{"formula": "polar orthorhombic (Pca21) Hf0.5Zr0.5O2 with Dy on 6.25% of the cation sites and compensating vacancies on 1.56% of the O sites", "case": "stress-free, one quasi-random Hf15Zr15Dy2O63 cell, uniform polarization reversal with oxygen crossing the cation planes, through Pbcm", "xc": "HSE06 on r²SCAN+rVV10 geometries", "remark": "not checked against measurements", "switching barrier Eb [meV per formula unit]": 174.6}
{"formula": "the second intermediate in the aqueous oxidation of the Ge-Si bond of Ge(SiH3)(OH)2-SiH3 (a cluster model of SiGe) by H2O2", "case": "1 further explicit water, etchant at 1 mol/L, multistep oxidation; at this point: with the bond broken and nothing in its place", "xc": "ωB97M-V/SMD//B3LYP-D4", "net atomic charge of the germanium centre from intrinsic atomic orbitals [e]": 0.42, "leaving Si atom charge (IAO) [e]": 1.01}
{"formula": "SiOCH, modeled as methylated amorphous SiO₂ with 2.8 Si-CH₃ and 1.4 OH per nm²", "case": "reaction C5H15N2OSi* + H* → C5H16N2OSi at a full inhibitor layer of tris(dimethylamino)(methyl)silane (bound by SiMe(NMe2)3 + H* → SiC5H15N2* + C2H7N; 0.7 per nm²), 1.45 nm² periodic slab model", "xc": "rev-vdW-DF2//r²SCAN+rVV10", "remark": "r2SCAN+rVV10 missed its lab check on layers' densities and losses; a higher saddle may lie on the way; from a constrained structure, not a true saddle; one patch of a glass that a learned potential made; the saddle may be that of another motion; the slab may have a lower form", "Ea [eV]": 5.64}
{"formula": "surface site with coordination number 5 on α-AlF₃(01-12)", "case": "reaction Al(hfac)3* → Al vacancy + Al(hfac)3(g) at a top Al atom (originally bonded to 5 F), in-plane supercell area: 1.92 nm2", "xc": "rev-vdW-DF2//r²SCAN+rVV10", "remark": "not checked against measurements; a state may be metastable", "E_des(etch product) [eV]": 2.26}
{"formula": "InP (F-43m) at a substitutional Se doping level of 3.1×10²⁰ cm⁻³ (P-site dopant fraction x = 1.56%)", "case": "periodic doping, neutral charge state, lattice vectors held at pristine r2SCAN+rVV10 values, SOC off", "xc": "r²SCAN", "remark": "not checked against measurements", "ratio of free-electron concentration to dopant concentration": 1}
{"formula": "intrinsic-type stacking fault lying on (111) in substitutionally disordered ZB-Cd₀.₅Zn₀.₅Te", "case": "segregation-free", "xc": "r²SCAN", "remark": "this method missed its lab check", "stacking fault energy [mJ/m²]": 13.5}
{"formula": "C-type Y₂O₃", "case": "Znᵢ", "xc": "HSE", "remark": "a lower state may be missing; a charge may not be stable; the host's gap may be too narrow; this method missed its lab check", "E(−/0) - E_VBM [eV]": 4.92, "E_CBM - E(−/0) [eV]": 0.73}
{"formula": "amorphous Si2N2O", "case": "reaction Si-N + NH3 → Si-NH2 + H-N of one molecule with one Si-N bond, at one 1.69 Å bond picked as typical, with the attacked Si bonded to 1 O and 3 N, and the leaving N to 3 Si at angles of 90° and 156° to the bond", "xc": "rev-vdW-DF2 on r²SCAN+rVV10 geometries", "remark": "barely checked against measurements; a learned potential made the glass; probably about 0.2 eV too low, to judge by coupled cluster on molecules; the attacked bond doesn't fully break; a higher saddle may lie on the way", "saddle-point energy (isolated molecule + pristine glass taken as zero) [eV]": 2.41, "activation energy Ea from the lowest-energy pre-reaction state at the bond [eV]": 1.47}
{"formula": "a single Ta adatom on bare TiN(111), ending in Ti", "xc": "RPBE", "remark": "the same calculation in r2SCAN+rVV10 missed its lab check on barriers; the program warned about an electronic state; the slab's magnetism may be an artefact", "lowest hopping diffusion barrier [eV]": 0.211}
{"formula": "MoO(NH3)Cl adsorbed on Mo/N-terminated β-Mo2N(001)", "xc": "rev-vdW-DF2", "remark": "this method missed its lab check", "E_form (ref. Mo(s), HCl(g), NH₃(g), H₂O(g), H₂(g)) [eV]": -3.60}
{"formula": "gaseous Hf(C7H7)(C5H5) (C7H7 has SMILES C1=CC=C[CH-]C=C1)", "case": "from the crystal with space group Pnma, 4 formula units per primitive cell, hypothetical packing copied from the Zr analogue", "xc": "rev-vdW-DF2", "molecular dipole moment [D]": 2.07, "average Hf–C bond length [Å]": 2.374}
{"formula": "gas-phase dissociative electron attachment e⁻ + SiH3(NEtMe) → SiH2(NEtMe) + H⁻", "xc": "B2GP-PLYP-D3(BJ)//ωB97X-D3(BJ)", "remark": "not checked against measurements", "thermochemical onset at 0 K [eV]": 3.18}